Crystal	Space group	Case	Theory	Remark	Result
NbWTi2O8	Cmm2	neutral Ti vacancy (site 1 of 2), 24-atom cell	HSE	doubtful: the average over energy may be far from the value at the Fermi level itself, and can even change the other way	electronic density of states near the Fermi level (within about 0.4 eV) 0.060 states/eV per atom
Li2H6PtO6	P-3	-	DD-r2SCANH	-	calculated widest DOS gap near the Fermi level EF 5.659 eV; calculated HOMO-LUMO gap 5.659 eV